Computed values

LAK on r2SCAN geometries run on amorphous InGaZnO4, O atom (bonded to 1 In, 1 Ga and 1 Zn; 2.69 Å from the defect) at interstitial H (charge +1; as a hydroxyl; nearest metals Ga at 2.6 Å, In at 2.6 Å, Zn at 2.6 Å, Zn at 2.9 Å and Ga at 3.2 Å) (remark: such values missed their lab check; a learned potential made the glass; includes a lasting rearrangement of the glass; the sign means little, as η is near 1) finished: ¹⁷O QCC (C_Q) = 4.18 MHz